Crystal; Space group; Case; expt.; Method; Remark; Result
FeSb2 (iron diantimonide); Pnnm; (010) surface; -; DFT-r2SCAN; -; surface energy per unit area 0.80 J/m^2
Mg2HgTe3; Cc; -; -; r2SCAN+rVV10; -; formation enthalpy -0.73 eV per atom
MnFe4; Fmmm; -; -; DFT-r2SCAN; -; bulk modulus K 110 GPa
RbInBr2; R-3m; (0001) surface; -; r2SCAN+rVV10; perhaps lowered by a distortion; surface energy per unit area 0.14 J/m^2
half-Heusler LiInSn (110) surface; F-43m; -; -; DFT-r2SCAN; -; WF 4.29 eV
Hf2CN; R-3m; -; -; DFT-r2SCAN; -; bulk modulus K 264 GPa
NbVSnC; P-3m1; no spin; -; DFT-r2SCAN; -; bulk modulus K 159 GPa
AgIn2AsSe2; I-4m2; -; -; DFT-HSE06; -; theoretical E_gap 0.54 eV
Ba2Ca2As2O; I4/mmm; -; -; r2SCAN+rVV10; -; average volume per atom 26.6 Å3/atom
Mn6Co5Ga (100) surface; Cmmm; -; -; DFT-r2SCAN; -; surface energy per unit area 2.17 J/m^2
MnAl3; I4/mmm; -; -; r2SCAN+DMFT at 600 K with a fixed double counting; -; magnetic-ion character at the poorer band edge in DMFT, set to 0 if gapless or if a wide band determines the gap 0.00 %
NaFeF4 (sodium tetrafluoroferrate); P21/c; -; -; PBEsol+DMFT at 600 K; -; share of a single magnetic ion species in the poorer gap edge's states by dynamical mean field theory (DMFT) 60 %
Sm4O4Se3; Amm2; -; Sm4O4Se3 (phase not stated): density 7.22 g/cm³ (X-ray density); DFT-r2SCAN; -; "mass density 7.09 g cm⁻³; E_hull (compound itself excluded from the hull) -12 meV/atom"
Al7BN8; Cm; -; -; DFT-r2SCAN; -; "mass density 3.30 g cm⁻³; E_hull (compound itself excluded from the hull) 136 meV/atom; crystal binding energy relative to isolated atoms 5.82 eV per atom"
ZrMnSi2; Pbam; -; -; DFT-r2SCAN; -; "shear modulus 107 GPa; Young's modulus 255 GPa"
NH4CaCl3; Pmc21; -; -; diffusion Monte Carlo on cohesion (with LDA's fixed nodes, against r2SCAN); -; DMC correction to the cohesive energy 0.02 eV per atom